Within GGA-PBEsol, TaTi3V6W2 (R3m) is found to have a calculated E_gap of 0.0 eV.
The (100) facet of Ag4Pd3 (Immm) (7.0 Å film) was studied in HSE, where its calculated E_gap equals 0.0 eV.